First-principles data

Calculations on the reaction Si-N + HF → Si-F + H-N of one molecule with one Si-N bond in amorphous Si2N2O (at one 1.75 Å bond picked as typical, with the attacked Si bonded to 1 O and 3 N, and the leaving N to 3 Si at angles of 87° and 134° to the bond) with PBE0-D3(BJ) on r2SCAN+rVV10 geometries (remark: a learned potential made the glass) yield a calculated band gap Eg at Γ of the pristine host (no molecule present) of 5.91 eV, a calculated zone-center band gap of the supercell with the intact molecule next to the reaction site of 5.92 eV and a calculated zone-center band gap of the reacted supercell of 6.00 eV. Calculations on the reaction Si-C + CH3OH → Si-OCH3 + H-C of one molecule with one Si-C bond in amorphous hydrogenated silicon carbonitride (a-SiCN:H) containing 39 at.% hydrogen (Si36N22C28H54 model) (at one 1.89 Å Si–C bond selected for a low-energy product, attacked Si coordinated by 1 H, 1 N and 2 C, leaving C by 1 H and 3 Si at 90°, 110° and 146° to that bond) with r2SCAN+rVV10 (remark: the glass is a bond-switching model) yield a calculated band gap Eg at Γ of the pristine host (no molecule present) of 3.94 eV, a calculated zone-center band gap of the supercell with the intact molecule next to the reaction site of 4.00 eV, a calculated electronic gap of the cell at k = 0 in the transition state (TS) of 4.05 eV and a calculated zone-center band gap of the reacted supercell of 4.00 eV. With PBE0-D3(BJ) on r2SCAN+rVV10 geometries, we obtain for the reaction Si-O + HF → Si-F + H-O of one molecule with one Si-O bond in amorphous SiO2 with one OH group to six Si (modelled as Si36O75H6) (at one 1.64 Å bond picked for a low transition state, with the attacked Si bonded to 4 O, and the leaving O to 2 Si at an angle of 120° to the bond) (remark: the glass is a bond-switching model) a calculated band gap Eg at Γ of the pristine host (no molecule present) of 8.28 eV, a calculated zone-center band gap of the supercell with the intact molecule next to the reaction site of 8.31 eV, a calculated electronic gap of the cell at k = 0 in the transition state (TS) of 8.22 eV and a calculated zone-center band gap of the reacted supercell of 8.23 eV. With PBE0-D3(BJ) on r2SCAN+rVV10 geometries, we obtain for the reaction Si-Si + HCl → Si-Cl + H-Si of one molecule with one Si-Si bond in hydrogenated amorphous SiC with 42 atomic percent hydrogen (simulated as Si40C44H60) (Si–Si scission at a site chosen as representative, 2.4 Å bond, target Si bound to 1 H, 1 C and 2 Si, leaving-group Si to 3 C and 1 Si at 89°, 111° and 119° to the cleaved bond) (remark: the glass is a bond-switching model; the highest of 2 saddles) a calculated electronic gap of the cell at k = 0 in the transition state (TS) of 3.94 eV. Calculations on the reaction Si-O + H2O → Si-OH + H-O of one molecule with one Si-O bond in organosilicate glass (SiCOH) with CH3/Si = 2/3 (Si27C18O45H54 model) (breaking one 1.61 Å bond, chosen for its low saddle-point energy, between an attacked Si with 4 O ligands and a leaving O linking 2 Si at an angle of 133°) with PBE0-D3(BJ) on r2SCAN+rVV10 geometries (remark: the glass is a bond-switching model) yield a calculated band gap Eg at Γ of the pristine host (no molecule present) of 7.91 eV, a calculated zone-center band gap of the supercell with the intact molecule next to the reaction site of 7.82 eV, a calculated electronic gap of the cell at k = 0 in the transition state (TS) of 7.87 eV and a calculated zone-center band gap of the reacted supercell of 7.71 eV. With PBE0-D3(BJ) on r2SCAN+rVV10 geometries, we obtain for the reaction Si-Si + H2O → Si-OH + H-Si of one molecule with one Si-Si bond in amorphous silicon nitride with excess silicon and 13 at.% incorporated H (SiN:H, simulated as Si52N56H16) (representative site, bond length 2.58 Å, first shell of attacked Si: 3 N + 1 Si, first shell of leaving Si: 3 N + 1 Si at 100°, 117°, 123° to the bond) (remark: the glass is a bond-switching model) a calculated band gap Eg at Γ of the pristine host (no molecule present) of 4.09 eV, a calculated zone-center band gap of the supercell with the intact molecule next to the reaction site of 4.06 eV and a calculated zone-center band gap of the reacted supercell of 4.00 eV. With PBE0-D3(BJ) on r2SCAN+rVV10 geometries, we obtain for the reaction Si-O + HF → Si-F + H-O of one molecule with one Si-O bond in amorphous SiOCN with 11% H (modelled as Si40O40N18C10H14) (at one 1.63 Å bond picked for a low transition state, with the attacked Si bonded to 4 O, and the leaving O to 2 Si at an angle of 144° to the bond) (remark: the glass is a bond-switching model) a calculated band gap Eg at Γ of the pristine host (no molecule present) of 6.46 eV, a calculated zone-center band gap of the supercell with the intact molecule next to the reaction site of 6.49 eV, a calculated electronic gap of the cell at k = 0 in the transition state (TS) of 6.44 eV and a calculated zone-center band gap of the reacted supercell of 6.45 eV.